Simulation summary

Q: What does TASK give for AgYSSe (R3m)?
A: The orientationally averaged effective hole mass (harmonic average) is 0.394 m₀.